Simulation summary

PET-MAD-S 1.6 (machine-learned potential) run on Au5Bi (space group No. 155), uniaxial strain ∥ [1-100]: +1.6% finished: energy relative to the unstrained structure = 0.413 meV/atom, uniaxial stress (+ tensile, − compressive) = 0.374 GPa
DFT-PBEsol run on ZrSi4C5 (space group P3m1) finished: conduction-band effective mass = 0.70 m_e